Simulation summary

Crystal & Case & Method & Remark & Result \\
\hline
COOH adsorbed on Ru(0001) precovered with 1.3 (EtCp) per nm² & 1.59 nm² cell & rev-vdW-DF2 & - & d(O_ads–Ru_surf), shortest 2.17 Å; d(C_ads–Ru_surf), shortest 2.03 Å; maximum O-C bond length within the adsorbate 1.35 Å; O–H bond distance in the adsorbate 0.98 Å \\
N,N'-diisopropyl-N'',N''-dimethylguanidine adsorbed on hydroxylated α-Al2O3(0001), with 15.3 bridging OH per nm² & coverage 0.73 per nm², intact & ωB97M-V//r2SCAN+rVV10 & not checked against measurements & ΔE_ads (negative means binding) -1.10 eV \\
the gas-phase dissociative electron attachment e⁻ + GaBr3(SMe2) → GaBr2(SMe2) + Br⁻ & - & B2GP-PLYP-D3(BJ)//ωB97X-D3(BJ) & not checked against measurements & thermochemical threshold at 0 K 0.57 eV \\
CH₂CHCHCCH₂_ad → CH₂CCHCCH₂_ad + H_ad on PtSi (011) (Si-terminated, axes b < a < c) & - & rev-vdW-DF2 & this method missed its lab check & energy barrier for the surface reaction from the adsorbed initial state 1.78 eV; E_a,app (from the gas-phase reactant) -1.13 eV \\